DFT results

We ran r²SCAN+rVV10 with HSE06 band edges on P-3m1 La2O3(0001) on P63/mmc SrAgP(0001) and found that its valence band offset ΔEv (positive if lower in SrAgP) is -4.45 eV and its conduction band offset ΔEc (positive if lower in SrAgP) is -0.12 eV.
We ran DFT-r2SCAN on the MgIr2–ZnO(0001) interface and found that its energy per unit interface area is -0.03 J m⁻².
We ran r²SCAN+rVV10 on the RuAl(110)/Mg-terminated KMgF3(001) interface (remark: this method failed a lab check: a work of adhesion's change between two substrates) and found that its ideal work of separation (W_sep) is 0.52 J m⁻², its metal–substrate work of adhesion Wa (not exceeding 2σ_metal) is 0.52 J m⁻² and its θc is 144 °.
We ran r²SCAN+rVV10 with HSE06 band edges on the NbB(001)/Pr2O2Te(101) interface (remark: this method failed a lab check: a barrier's change between two metals on one substrate; 4f levels left out) and found that its n-type SBH is 0.67 eV and its p-type SBH is 1.57 eV.
We ran r²SCAN+rVV10 with HSE06 band edges on the Ir(001)/CaWO4(112) interface and found that its n-type SBH is 1.96 eV.
We ran r²SCAN+rVV10 on AgCoO2(0001) on a ScAl3N4(010) [wurtzite (11-20)] substrate and found that its separation work is 2.05 J m⁻², its shortest interfacial contact distance is 2.06 Å and its interface dipole is 1.26 eV.
When the Nb3Si2(111)/AlNbO4(20-1) interface is calculated with r²SCAN+rVV10 with HSE06 band edges (remark: this method failed a lab check: a barrier's change between two metals on one substrate), the n-type SBH is 0.66 eV and the p-type SBH is 4.45 eV.
We ran r²SCAN with HSE06 band edges on Nb5Te4 on β-Ga2O3(001) (remark: this method failed its lab check) and found that its n-type SBH is 0.22 eV and its p-type SBH is 3.97 eV.
We ran r²SCAN+rVV10 with HSE06 band edges on Mg3P2(110) with a Pb3O4(100) overlayer and found that its valence band offset ΔEv (positive if lower in Mg3P2) is -1.14 eV and its conduction band offset ΔEc (positive if lower in Mg3P2) is -1.63 eV.
When the Rh2Si–AlAs(001) interface is calculated with r²SCAN with HSE06 band edges (remark: this method failed a lab check: a barrier's change between two contacts on one III–V crystal; this method failed a lab check: a barrier's change between two nitrides or other such compounds on Si or Ge), the n-type SBH is 0.90 eV and the p-type SBH is 1.09 eV.
We ran r²SCAN with HSE06 band edges on the Cu–O-terminated diamond(100) interface (remark: this method failed its lab check) and found that its n-type SBH is 3.68 eV and its p-type SBH is 1.62 eV.
When Fm-3m Pb(100) on I41/a HfGeO4(001) is calculated with r²SCAN+rVV10, the shortest interfacial contact distance is 2.98 Å and the interface dipole is 0.08 eV.
We ran HSE06 + spin-orbit coupling on AlAs0.8125P0.1875/AlP on AlAs0.8125P0.1875(001) and found that its conduction band offset ΔEc (positive if lower in AlAs0.8125P0.1875) is -0.360 eV, its valence band offset ΔEv (positive if lower in AlP) is 0.296 eV, its calculated Eg(AlAs0.8125P0.1875) is 1.992 eV and its calculated Eg(AlP) is 1.929 eV.
We ran dielectric-dependent PBE0 on a Ta0.8Si0.2O2.4/4H-SiC stack (remark: a learned potential made the glass) and found that its calculated band gap of the dielectric is 6.054 eV.
We ran r²SCAN+rVV10 on CuAl2(211) on an Y2GeO5(20-1) substrate and found that its shortest interfacial contact distance is 1.80 Å and its interface dipole is 1.08 eV.
We ran DFT-r2SCAN on the PdCu3–3C-SiC(110) interface and found that its energy per unit interface area is 1.87 J m⁻².